We ran PET-OMat-S (machine-learned potential) on Zr$_{2}$FeHg in P4/mmm (remark: without LO-TO splitting) and found that its ω$_{max}$(Γ) is 198 cm-1.
We ran PBEsol on CsCl$_{2}$ in I4/mmm (uniaxial ε_[100] = -1.5%, ε$_{⊥}$ = 0) (remark: without LO-TO splitting) and found that its ω$_{max}$(Γ) is 344 cm-1.
We ran r²SCAN on Cs$_{2}$NaMoF$_{6}$ in Fm$\bar{3}$m (remark: without LO-TO splitting) and found that its ω$_{max}$(Γ) is 505 cm-1.
When CdGeIn$_{4}$O$_{8}$ in R3m is calculated with r²SCAN (remark: without LO-TO splitting), the ω$_{max}$(Γ) is 668 cm-1.
When VNO in I4$_{1}$md is calculated with PET-OMAD-S (machine-learned potential) (remark: without LO-TO splitting), the ω$_{max}$(Γ) is 799 cm-1.
When K$_{2}$NaInF$_{6}$ in I4/m is calculated with PBEsol (remark: without LO-TO splitting), the ω$_{max}$(Γ) is 494 cm-1.
We ran AM05 on CsCl-type RhGa (remark: without LO-TO splitting) and found that its ω$_{max}$(Γ) is 198 cm-1.
We ran MEAM (force field) on gamma′-Pt$_{3}$Al ((110) in-plane biaxial strain of -1.6%) (remark: without LO-TO splitting) and found that its ω$_{max}$(Γ) is 386 cm-1.
We ran PBEsol on Hf$_{3}$AuAl$_{3}$Si$_{2}$ in P$\bar{6}$2m (remark: without LO-TO splitting) and found that its ω$_{max}$(Γ) is 368 cm-1.
When Sr$_{2}$Ca$_{2}$AsS$_{2}$Cl in Imm2 is calculated with PET-MAD-S 1.6 (machine-learned potential) (remark: without LO-TO splitting), the ω$_{max}$(Γ) is 233 cm-1.
We ran PBEsol on NiCuSn$_{4}$ in P4/mmm (+2.4% [110]/[001] shear strain) (remark: without LO-TO splitting) and found that its ω$_{max}$(Γ) is 175 cm-1.
When Cu$_{2}$SbNS$_{8}$ in C2 is calculated with rVV10 (remark: without LO-TO splitting), the ω$_{max}$(Γ) is 610 cm-1.